Simulation summary

1. gas-phase reaction MoO2F → MoOF + O: a collision-limit estimate on ωB97M(2)//PBE0-D3(BJ) with Lindemann falloff (remark: not checked against measurements) log10 of an upper bound on the rate constant in s⁻¹ (300 °C, in 100 Pa of N2) -42.6
2. gas-phase reaction SiEtCl3 → SiCl3 + Et: a collision-limit estimate on CCSD(T)//PBE0-D3(BJ) (remark: not checked against measurements) log10 of an upper bound on the high-pressure rate constant in s⁻¹ (200 °C) -22.1, log10 of an upper bound on the high-pressure rate constant in s⁻¹ (300 °C) -14.8, log10 of an upper bound on the high-pressure rate constant in s⁻¹ (400 °C) -9.7
3. H2O(ads) on Si0.5Ge0.5(100)-(2×1)-Cl, with two Cl per dimer, one on each atom, coverage 0.82 per nm², intact: r2SCAN+rVV10 (remark: not checked against measurements; one random arrangement of the alloy) adsorption energy (negative if bound) -0.53 eV
4. reduced-density amorphous InGaZnO4 (ρ = 5.53 g cm⁻³), In atom (neighbours O at 2.04, 2.15, 2.22 and 2.35 Å; H at 1.72 Å; nearest metal Ga at 3.29 Å; 1.72 Å from the defect) at interstitial H (charge -1; as H on metal; nearest metals In at 1.7 Å, Zn at 2.7 Å, In at 2.7 Å, Zn at 3.9 Å and Ga at 3.9 Å): HSE06 on r2SCAN geometries (remark: such values missed their lab check, which had only other elements; a learned potential made the glass; usually not the lowest form at this charge; includes a lasting rearrangement of the glass) quadrupole coupling C_Q of ¹¹⁵In -508 MHz, field-gradient asymmetry η 0.09